{"compound": "w-AlN", "system": "carbon substituting for aluminum, overall spin moment 1 μB when the defect charge is 0, 0 μB when it is -1", "method": "r²SCAN", "remark": "this method missed its lab check", "(-/0) CTL above the VBM [eV]": 3.47, "(-/0) CTL below the CBM [eV]": 1.44}
{"compound": "otherwise Cl-passivated Si(001)-(2 × 1) surface", "system": "reaction Si2Cl6(g) → Si2Cl5* + Cl* (dissociative adsorption) at the two atoms of one dimer (bare Si and bare Si), 2.36 nm² supercell", "method": "HSE06-D3(BJ)//r2SCAN+rVV10", "remark": "not checked against measurements", "binding energy of the reactant to the surface (negative if bound) [eV]": -0.83, "ΔE from reactants at infinite separation to product [eV]": -2.45}
{"compound": "bare Ge(001) slab with the (2×1) reconstruction", "system": "band of the rock of BH2 bonded to two Ge (mixed with the bend of GeH bonded to B and two Ge; one mode per cell) at the reacting site after the step BH3(g) → BH2* + H* (at the two atoms of one dimer (bare Ge and bare Ge)), cell area 2.6 nm²", "method": "PBEsol", "remark": "not checked against measurements; other bonds also changed, which the equation doesn't show; the product may have lower forms", "infrared intensity per cell for polarization perpendicular to the surface [km/mol]": 0.0}
{"compound": "orthorhombic Ni2Si (nickel silicide)", "space_group": "Pnma, no. 62", "system": "yttrium substituting for silicon", "method": "PBEsol on r2SCAN geometries", "remark": "not checked against measurements", "defect formation energy of dissolved Y, chemical potentials fixed by bulk Y and bulk Si [eV]": 2.23}
{"compound": "(101) surface of α-cristobalite SiO2 with 4.9 Q³ silanols/nm²", "system": "band of the bend of OH bonded to Si (mixed with the Si-O stretch of OH bonded to Si; the lower in wavenumber of 2 such; 3 modes per cell) at the reacting site after the step O-H* + Hf(OMe)4 → O-Hf(OMe)3* + MeOH, cell area 1.6 nm²", "method": "PBEsol", "remark": "such values missed their lab check in r2SCAN+rVV10; the product may have lower forms", "intensity-weighted harmonic frequency ΣI_iω_i/ΣI_i [cm⁻¹]": 881}
{"compound": "bare RuAl(110)", "system": "ordered monolayer of the carboxylic acid C8H8O2 (R-COOH → RCOO* + ½ H2, R = benzyl), 3.19 molecules per nm², 2 per cell", "method": "optB88-vdW on rev-vdW-DF2 geometries", "remark": "this kind of calculation missed its lab check; r2SCAN+rVV10's magnetism here may be an artefact; such changes were mostly too negative; noisy by about 0.05 eV; a ring has leant over, and binds through its carbons", "coating-induced work function change [eV]": -1.21}
{"compound": "WSi2 (tungsten silicide)", "system": "step edge parallel to [1-11] between (110) terraces, unreconstructed single-height step, C11b lattice, vicinal (4 3 -1) slab with 13.7 Å terraces, edge termination ranked second in PBEsol energy at midway μ, least coordinated atom Si (5 neighbours), off-stoichiometric with 1 extra Si atom per period", "method": "LDA on rescaled PBEsol geometries", "remark": "such dipoles came out smaller than the few measured ones", "step-edge dipole p_step per unit cell along the step (positive if the work function drops) [D]": -0.434}
{"compound": "periodic (110) heterostructure of alternating B1-phase MgO and ZnO layers", "system": "3 and 1 cation planes in turn, stress-free, space group Pmmm, pseudocubic axes a ≤ b", "method": "LDA", "remark": "the same calculation in PBEsol on the r2SCAN+rVV10 structure missed its lab check", "high-frequency dielectric constant along a": 3.51, "bb component of the electronic dielectric tensor": 3.51, "high-frequency relative permittivity parallel to the c axis": 3.60}
{"compound": "H-covered InN(000-1) surface", "system": "reaction Ga(CH3)3(g) + H* → Ga(CH3)2* + CH4(g) (exchange with a surface group; the molecule's C atom bonds to the surface group's H atom, and the rest of the molecule stays on the surface) at a surface N atom, three-quarters of the surface atoms H-terminated, A = 1.30 nm² per cell", "method": "transition-state theory on RPBE//r2SCAN+rVV10", "remark": "not checked against measurements", "log10 of the rate in s⁻¹ per unoccupied site for gas-phase reactant at 1 Torr crossing the barrier at 400 °C": -7.2, "log10 of the rate in s⁻¹ per unoccupied site for gas-phase reactant at 1 Torr crossing the barrier at 550 °C": -5.8, "log10 of the rate in s⁻¹ per unoccupied site for gas-phase reactant at 1 Torr crossing the barrier at 700 °C": -4.9, "log k (base 10, s⁻¹) referenced to the adsorbed state, T = 400 °C": 3.7, "log k (base 10, s⁻¹) referenced to the adsorbed state, T = 550 °C": 5.5, "log k (base 10, s⁻¹) referenced to the adsorbed state, T = 700 °C": 6.8}
{"compound": "reaction Ni(Me-amd)2* → Ni(Me-amd)* + Me-amd* on Al/Ni-terminated NiAl(110) precovered with 12.2 Al per nm²", "system": "1.64 nm² cell, Me-amd: N,N'-dimethylacetamidinate", "method": "harmonic transition-state theory on RPBE//rev-vdW-DF2", "remark": "the surface itself rearranges; an adsorbed state may be short-lived; the barrier may be far too high, as the top wasn't joined to the reactant; no saddle, as the path falls straight to the products; may be too fast, as any rise to the separated fragments isn't counted; further bonds break past the saddle", "log10 k_fwd (s⁻¹) at 200 °C": -2.0, "log10 k_fwd (s⁻¹) at 300 °C": 0.2, "log10 k_fwd (s⁻¹) at 400 °C": 1.7}
{"compound": "amorphous phase of In-Ga-Zn-O with 3:1:2 cation stoichiometry", "system": "O atom (neighbours In at 2.08 Å (which has 5 O), In at 2.11 Å (4 O), In at 2.15 Å (5 O); 2.4 Å from the defect) at an O vacancy (charge 0; the missing O was bonded to 4 In; nearest metals In at 1.7 Å, In at 2.1 Å, In at 2.2 Å, In at 2.4 Å and Ga at 3.4 Å), spectral broadening 1 eV, measured ZnO peak used as the energy calibration standard", "method": "r2SCAN with a full core hole", "remark": "such values missed their lab check; a learned potential made the glass; includes a lasting rearrangement of the glass", "oxygen K-edge XAS onset (0.25 Mb cross-section threshold) [eV]": 530.67, "intensity-weighted mean energy of the O K-edge absorption (528–548 eV) [eV]": 538.19, "position of the 1st of 4 absorption peaks at the O K edge [eV]": 532.7, "absorption peak position E_peak at the O K edge (peak 2 of 4) [eV]": 534.6, "O K-edge XANES peak position (peak 3 of 4) [eV]": 537.9, "O K-edge XANES peak energy (peak 4 of 4) [eV]": 544.3}
{"compound": "electron-impact ion-pair formation from gas-phase SbCl2(NiPr2) yielding SbCl2⁻ and rearranged NiPr2⁺", "method": "B2GP-PLYP-D3(BJ)//ωB97X-D3(BJ)", "remark": "not checked against measurements; a ground state's spin is unsure", "Eth (thermochemical, 0 K) [eV]": 5.24}